Computed values

Sn₂Ag₂Li₂SbAs₃ (Fmm2, no. 42) was studied in PET-OMat-S (machine-learned potential), where its atomic volume equals 24.9 Å³ per atom.
The (112̄0) surface of Si₃C (R3m, no. 160) (6.8 Å thick film) was studied in LDA, where its vacuum work function equals 4.81 eV.
Within LDA, AlSc₂N₃ (Cmc2₁, no. 36) (remark: doubtful: it includes the strain energy of another functional's geometry) is found to have a ΔHf of -2.00 eV per atom.
Within SevenNet-0 (machine-learned potential), a neutral O vacancy (site 6 of 6) in MgZnO2 (P3m1) (36-atom cell, from the pure elements) is found to have a defect formation enthalpy ΔHf of 4.87 eV.